Computed values

Formula & Space group & Case & Theory & Result \\
\hline
CrFeAl2Ge2 & #115 & +3% isotropic strain within the (100) plane & DFT-PBEsol & magnetization M 0.5 μB/atom \\
TiPdSi2 & #26 & +2% isotropic strain within the (010) plane & DFT-PBEsol & DOS within ~0.4 eV of E_F 0.566 states/eV per atom \\